Ag on Hf's site in monoclinic HfO2 (P21/c) (net spin 0 μB at charge -1 and 1 μB at charge -2) was studied in r2SCAN meta-GGA (remark: the host also self-traps holes; such values missed their lab check), where its emission width at 0 K (hole capture at charge -2) equals 0.44 eV.